Computed values

| Compound | Symmetry | Functional | Energy of formation [eV per atom] |
|---|---|---|---|
| Fe2Ba4S4I5 | #87 | GGA-PBE | -1.51 |
| ytterbium orthovanadate | #88 | r2SCAN meta-GGA | -3.06 |